Zinc on a lattice site neighboring an interstitial oxygen atom in Si (minimum-energy configuration at every charge state) was studied in HSE06 hybrid DFT, where its lowest principal value of the elastic dipole (positive if it expands the crystal) (charge 0) equals -10.9 eV, its middle principal value of the elastic dipole (positive if it expands the crystal) (charge 0) equals 11.1 eV and its highest principal value of the elastic dipole (positive if it expands the crystal) (charge 0) equals 12.1 eV. Within HSE06 hybrid DFT, a substitutional silver impurity at the aluminum site in α-Al2O3 (space group R-3c, No. 167) (minimum-energy configuration at every charge state) (remark: not checked against measurements) is found to have a lowest principal value of the elastic dipole (positive if it expands the crystal) (charge -2, Fermi level at the valence band top) of 9.0 eV, a middle principal value of the elastic dipole (positive if it expands the crystal) (charge -2, Fermi level at the valence band top) of 32.9 eV and a highest principal value of the elastic dipole (positive if it expands the crystal) (charge -2, Fermi level at the valence band top) of 32.9 eV. Within r2SCAN meta-GGA, an interstitial hydrogen atom in zircon-type HfSiO4 (minimum-energy configuration at every charge state) (remark: not checked against measurements) is found to have a lowest principal value of the elastic dipole (positive if it expands the crystal) (charge -1, Fermi level at the valence band top) of -2.7 eV, a middle principal value of the elastic dipole (positive if it expands the crystal) (charge -1, Fermi level at the valence band top) of 4.4 eV and a highest principal value of the elastic dipole (positive if it expands the crystal) (charge -1, Fermi level at the valence band top) of 13.6 eV. Within HSE06 hybrid DFT, a substitutional scandium impurity at the hafnium site in hafnium zirconium oxide HfZrO4 (space group Pc, No. 7) (ordered alloy, lowest-energy configuration for each charge state) (remark: not checked against measurements) is found to have a lowest principal value of the elastic dipole (positive if it expands the crystal) (charge -1, Fermi level at the valence band top) of -1.3 eV, a middle principal value of the elastic dipole (positive if it expands the crystal) (charge -1, Fermi level at the valence band top) of 2.2 eV and a highest principal value of the elastic dipole (positive if it expands the crystal) (charge -1, Fermi level at the valence band top) of 2.8 eV. Within r2SCAN meta-GGA, a substitutional arsenic impurity at the silicon site neighboring a substitutional boron impurity at the silicon site in alpha-quartz SiO2 (space group P3221, No. 154) (minimum-energy configuration at every charge state) (remark: not checked against measurements) is found to have a lowest principal value of the elastic dipole (positive if it expands the crystal) (charge 0) of -5.0 eV, a middle principal value of the elastic dipole (positive if it expands the crystal) (charge 0) of -3.3 eV and a highest principal value of the elastic dipole (positive if it expands the crystal) (charge 0) of 0.5 eV. A substitutional fluorine impurity at the oxygen site in quartz-type GeO2 (minimum-energy configuration at every charge state) was studied in HSE06 hybrid DFT (remark: not checked against measurements), where its lowest principal value of the elastic dipole (positive if it expands the crystal) (charge +1, Fermi level at the valence band top) equals -1.8 eV, its middle principal value of the elastic dipole (positive if it expands the crystal) (charge +1, Fermi level at the valence band top) equals -0.3 eV and its highest principal value of the elastic dipole (positive if it expands the crystal) (charge +1, Fermi level at the valence band top) equals 1.6 eV. A substitutional boron impurity at the carbon site neighboring a substitutional boron impurity at the carbon site in zinc-blende SiC (minimum-energy configuration at every charge state) was studied in HSE06 hybrid DFT (remark: not checked against measurements), where its lowest principal value of the elastic dipole (positive if it expands the crystal) (charge -1, Fermi level at the valence band top) equals 5.9 eV, its middle principal value of the elastic dipole (positive if it expands the crystal) (charge -1, Fermi level at the valence band top) equals 18.2 eV and its highest principal value of the elastic dipole (positive if it expands the crystal) (charge -1, Fermi level at the valence band top) equals 18.3 eV. Within r2SCAN meta-GGA, a substitutional nitrogen impurity at the oxygen site neighboring the oxygen vacancy in monoclinic HfO2 (space group P21/c, No. 14) (minimum-energy configuration at every charge state) (remark: not checked against measurements) is found to have a lowest principal value of the elastic dipole (positive if it expands the crystal) (charge -1, Fermi level at the valence band top) of -1.5 eV, a middle principal value of the elastic dipole (positive if it expands the crystal) (charge -1, Fermi level at the valence band top) of -0.4 eV and a highest principal value of the elastic dipole (positive if it expands the crystal) (charge -1, Fermi level at the valence band top) of 4.8 eV. Within r2SCAN meta-GGA, Sn on Ti's site in C54 TiSi2 (space group Fddd) (remark: not checked against measurements) is found to have a lowest principal value of the elastic dipole (positive if it expands the crystal) of 5.5 eV, a middle principal value of the elastic dipole (positive if it expands the crystal) of 10.9 eV and a highest principal value of the elastic dipole (positive if it expands the crystal) of 15.2 eV. Within HSE06 hybrid DFT, a substitutional hafnium impurity at the gallium site in gallium nitride GaN (minimum-energy configuration at every charge state) (remark: not checked against measurements) is found to have a lowest principal value of the elastic dipole (positive if it expands the crystal) (charge +1, Fermi level at the valence band top) of 5.2 eV, a middle principal value of the elastic dipole (positive if it expands the crystal) (charge +1, Fermi level at the valence band top) of 11.1 eV and a highest principal value of the elastic dipole (positive if it expands the crystal) (charge +1, Fermi level at the valence band top) of 11.1 eV. Interstitial Cr in CuAu-I ordered InGaAs2 (space group P-4m2) (an ordered alloy, in the lowest form on its migration path) was studied in HSE06 hybrid DFT (remark: a rival form or path lies close; not checked against measurements), where its lowest principal value of the elastic dipole (positive if it expands the crystal) (charge +1, Fermi level at the valence band top) equals 4.7 eV, its middle principal value of the elastic dipole (positive if it expands the crystal) (charge +1, Fermi level at the valence band top) equals 6.5 eV and its highest principal value of the elastic dipole (positive if it expands the crystal) (charge +1, Fermi level at the valence band top) equals 6.5 eV. Rh on Co's site in B20 CoSi (space group P213) was studied in RPBE (remark: not checked against measurements), where its lowest principal value of the elastic dipole (positive if it expands the crystal) equals 6.4 eV, its middle principal value of the elastic dipole (positive if it expands the crystal) equals 6.4 eV and its highest principal value of the elastic dipole (positive if it expands the crystal) equals 7.6 eV.